{"formula": "MgScPtAu", "sg": "F-43m", "case": "(110) surface, 9.2 Å film", "xc": "r2SCAN+SOC", "computed band gap [eV]": 0.00}
{"formula": "Cd3S2Te", "sg": "Imm2", "xc": "DFT (LDA)", "computed band gap [eV]": 0.25}
{"formula": "LiN3(11-20)", "sg": "R-3m", "case": "8.1 Å film", "xc": "sX-LDA", "computed band gap [eV]": 4.34}
{"formula": "TaNb2Mo3(1 0 0)", "sg": "Cmm2", "case": "9.6 Å film", "xc": "HISS", "computed band gap [eV]": 0.00}
{"formula": "PdAg4Zn5", "sg": "P4/mmm", "xc": "hybrid DFT (HSE06)", "computed band gap [eV]": 0.00}
{"formula": "Pd2Ag2Zn", "sg": "I4/mmm", "xc": "HSEsol", "computed band gap [eV]": 0.00}
{"formula": "ZnInNO", "sg": "Pca21", "xc": "N12-SX", "computed band gap [eV]": 1.51}
{"formula": "TiGaO3", "sg": "R3c", "xc": "optB88-vdW", "computed band gap [eV]": 0.00}
{"formula": "Hf2ZrN2(11-20)", "sg": "R3m", "case": "9.6 Å film", "xc": "DFT (r2SCAN)", "computed band gap [eV]": 0.00}
{"formula": "Ti3RhPt2", "case": "(110) film, about 8 Å thick ({110} on the underlying tetragonal axes), with Ni for the outermost Pt", "xc": "hybrid DFT (HSE06)", "computed band gap [eV]": 0.00}
{"formula": "MgYPdAu", "case": "(110) film, about 12 Å thick", "xc": "hybrid DFT (HSE06)", "computed band gap [eV]": 0.00}
{"formula": "VNi2Te3", "sg": "P21/m", "case": "sheet, 2 layers", "xc": "HSE03", "computed band gap [eV]": 0.00}
{"formula": "Rh3Al4(0001)", "sg": "R-3m", "case": "13.4 Å film", "xc": "HISS", "computed band gap [eV]": 0.00}
{"formula": "TiZnGa(11-20)", "sg": "P-6m2", "case": "4.2 Å film", "xc": "hybrid DFT (HSE06)", "computed band gap [eV]": 0.00}
{"formula": "β-LiSn", "sg": "I41/amd", "case": "(001) surface, 4.3 Å film", "xc": "DFT-PBEsol", "computed band gap [eV]": 0.00, "experimental value": "bulk LiSn (phase not stated): band gap = 0 eV (metallic, no gap)"}
{"formula": "Ta16Cu2Au2AlGa3", "sg": "I422", "xc": "DFT-PBEsol", "computed band gap [eV]": 0.00}